Computed values

crystal; system; method; remark; result
the reaction Mo(Cp)* + H* → Mo* + CpH* on Mo(321); -; optB88-vdW//rev-vdW-DF2; "the same calculation in rev-vdW-DF2 missed its lab check; the saddle is only one stage's, and another may be higher; DFT didn't follow the whole path"; activation barrier from the separately adsorbed reactants 1.60 eV
reaction Rh(EtCp)* + O* → Rh(cyclo[C(CHCH3)CHCHCHCH])* + OH* on Rh(211); -; optB88-vdW//rev-vdW-DF2; the same calculation in rev-vdW-DF2 missed its lab check; activation barrier from the separately adsorbed reactants 1.11 eV
reaction NH3* + F* → NH2* + HF* on Ru(0001) precovered with 5.9 N per nm²; supercell area of 1.02 nm²; rev-vdW-DF2; this method missed its lab check on clean surfaces' barriers; "activation barrier from the separately adsorbed reactants 1.27 eV; reverse activation barrier from the separately adsorbed products 0.54 eV; energy of the transition state less that on the clean surface, both relative to the gas 0.35 eV"
TiHBr₃* + H* → TiBr₃* + H₂* on Al-terminated Al₃Ti(110); -; RPBE//rev-vdW-DF2; "the saddle is only one stage's, and another may be higher; DFT didn't follow the whole path"; activation barrier from the separately adsorbed reactants 0.79 eV
conversion of adsorbed N₂H₄ and adsorbed chlorine into adsorbed NH₂NH and adsorbed HCl on Cu(111); -; RPBE//rev-vdW-DF2; a lower minimum lies just before the saddle; activation barrier from the separately adsorbed reactants 1.25 eV
conversion of adsorbed IrF₆ and adsorbed zinc into adsorbed IrF₅ and adsorbed ZnF on Ir(111); -; r2SCAN+rVV10//rev-vdW-DF2; "the same calculation in rev-vdW-DF2 missed its lab check; the top lies below the separated reactants or products"; activation barrier from the separately adsorbed reactants -0.01 eV
reaction of adsorbed Al(C₂H₅)₃ with adsorbed Ti(CH₃)Cl₃ to give adsorbed Al(C₂H₅)₃Cl and adsorbed Ti(CH₃)Cl₂ on Al-terminated γ-TiAl(110); -; r2SCAN+rVV10//rev-vdW-DF2; "the same calculation in rev-vdW-DF2 missed its lab check; the saddle is only one stage's, and another may be higher; DFT didn't follow the whole path; the slab's lower magnetic state isn't used"; activation barrier from the separately adsorbed reactants 1.01 eV
the reaction CCHCH2CH(O)CHC* + O* → CCHCH(O)CH2CC* + OH* on W(110); -; r2SCAN+rVV10//rev-vdW-DF2; the same calculation in rev-vdW-DF2 missed its lab check; activation barrier from the separately adsorbed reactants 1.60 eV
the reaction Sc(C2H5)Br2* + H* → ScBr2* + C2H6* on Al/Sc-terminated Al3Sc(111); -; r2SCAN+rVV10//rev-vdW-DF2; "the same calculation in rev-vdW-DF2 missed its lab check; the saddle is only one stage's, and another may be higher; DFT didn't follow the whole path"; activation barrier from the separately adsorbed reactants 0.77 eV